Computed values

- zinc-blende carborundum: PET-MAD-S 1.6 (machine-learned potential) energy relative to the R3m structure -3.71 meV/atom